Computed values

Si2BC2P(310) surface (space group #36) / r2SCAN+rVV10 / surface energy 2.32 J/m²
NiZrGe(210) surface (space group #62), NM calculation / r2SCAN+rVV10 / surface energy 2.10 J/m²
Pd3Hf5(110) surface (space group #123) / r2SCAN meta-GGA / surface energy 1.85 J/m²
Th2LaKTe4(0001) surface (space group #166) / DFT (PBEsol) / surface energy 0.38 J/m²
ThCa4Ge3(10-10) surface (space group #162) / r2SCAN meta-GGA / surface energy 0.91 J/m²
L12 ZrAl3 (space group Pm-3m), (111) surface / r2SCAN meta-GGA / surface energy 1.09 J/m²
NiAs-type BaO (space group P63/mmc), (11-24) surface / r2SCAN meta-GGA / surface energy 0.53 J/m²
Na2Li2Sr2CaSi2N6 (space group Cm), (001) surface / r2SCAN meta-GGA (remark: may be polar) / surface energy 0.92 J/m²
Pa3LuN4(001) surface (space group #129) / r2SCAN meta-GGA / surface energy 1.54 J/m²
GaAu2Mg(10-13) surface (space group #194) / r2SCAN meta-GGA / surface energy 1.00 J/m²
NaCaBiWO6 (space group Pna21), (110) surface / r2SCAN meta-GGA / surface energy 0.39 J/m²
Cd3NaO4(201) surface (space group #65) / r2SCAN meta-GGA / surface energy 0.66 J/m²